With ωB97M-V//r2SCAN+rVV10, we obtain for hexafluoroacetylacetone (enol) adsorbed on fluorinated wurtzite ZnO(10-10), with 11.9 F per nm² (coverage 0.75 per nm², reacted: split into C5HO2F6 (on Zn) and H (on O), 1 O-H bond opened) (remark: not checked against measurements; the surface is metastable, as it has a lower form; other products may be lower) a reactive adsorption energy from the gas (negative if exothermic) of -1.35 eV.
Calculations on Zr(NMe2)4 adsorbed on TiN(111), with a full layer of O in the places of the next N (coverage 0.68 per nm², reacted: split into ZrC6H18N3 (on O) and C2H6N (on Ti), 1 Zr-N bond opened) with vdW-DF2 (remark: not checked against measurements; an idealized termination; other products may be lower) yield a reactive adsorption energy from the gas (negative if exothermic) of -3.02 eV.